DFT results

crystal	space group	system	method	peak shear stress of the perfect crystal on (001) along the a axis [GPa]	shear strain at peak stress [%]
NdRuSi	P4/nmm	plane: (0 0 1), along: 1 0 0	r2SCAN	4.2	18